Calculated properties

At the r2SCAN level, K3Pt2O4 (Cmcm) shows a formation energy of -1.2 eV per atom.
At the r2SCAN level, Ag2HgGeS4 (I-42m, no. 121) shows a formation energy of -0.3 eV per atom.
At the r2SCAN+U level, Bi2CoPdO6 (P2_1/c, no. 14) shows a formation energy of -1.1 eV per atom.
At the r2SCAN+U level, Li2Fe3SnO8 (Cc, no. 9) shows a formation energy of -1.8 eV per atom.